Q: What does HSE06 hybrid DFT give for H_i near the Al2O3/GaN(0001) interface (5.1 Å into GaN from interface 2, N face (000-1) of GaN against Al2O3, bonded to 1 N at charge +1 and to 3 Ga at charge -1) (remark: one site in one model; this method missed its lab check)?
A: The energy of the +1/-1 transition level relative to the valence-band edge of GaN is 2.95 eV, the E_C − E_t (+1/-1, GaN) is 0.26 eV, the thermodynamic charge-state transition energy (+1/-1) measured from the valence band top of amorphous Al2O3 is 4.44 eV and the E_CBM(a-Al2O3) − ε(+1/-1) is 1.00 eV.

Q: What does TASK give for V_O defect in the interface region of SiO2 on GaN(1-100) (5.4 Å from interface 2 in a-SiO2, coordinated by 2 Si) (remark: one site in one model; a metastable level in HSE06; the same calculation in HSE06 missed its lab check)?
A: The energy of the +2/+1 transition level relative to the valence-band edge of GaN is 0.77 eV.